Simulation summary

compound	case	functional	remark	result
amorphous InGaZnO4 (cooled at 3 K/ps)	O atom (bonded to 2 In, 1 Ga and 1 Zn; 3.03 Å from the defect) at interstitial H (charge +1; as a hydroxyl; nearest metals Zn at 2.3 Å, Zn at 2.4 Å, Zn at 2.5 Å, Ga at 2.6 Å and In at 2.9 Å)	HSE06 on r2SCAN geometries	such values missed their lab check; a learned potential made the glass; includes a lasting rearrangement of the glass	oxygen-17 quadrupolar coupling C_Q 3.34 MHz
a-GaZnO (Ga:Zn = 5:1)	O atom (bonded to 2 Ga and 1 Zn at 1.79 to 2.00 Å), defect-free, quenched sample 8	HSE06 on r2SCAN geometries	such values missed their lab check; a learned potential made the glass	oxygen-17 quadrupolar coupling C_Q 5.83 MHz
amorphous phase of In-Ga-Zn-O with 2:1:2 cation stoichiometry	O atom (bonded to 1 In and 2 Ga at 1.86 to 2.08 Å), defect-free, quenched sample 6	r2SCAN meta-GGA	such values missed their lab check; a learned potential made the glass	oxygen-17 quadrupolar coupling C_Q 5.57 MHz; ηQ 0.25
a-GaZnO (Ga:Zn = 2:1)	O atom (bonded to 2 Ga and 1 Zn; 2.45 Å from the defect) at an O vacancy with one H 3.0 Å away (charge -1; as H on metal; the missing O was bonded to 2 Ga and 2 Zn; the metals nearest to the vacant site are Ga at 1.1 Å, Ga at 1.7 Å, Zn at 2.5 Å, Ga at 3.2 Å and Zn at 3.4 Å)	LAK on r2SCAN geometries	such values missed their lab check; a learned potential made the glass; metals trap two of the electrons; includes a lasting rearrangement of the glass	oxygen-17 quadrupolar coupling C_Q 4.67 MHz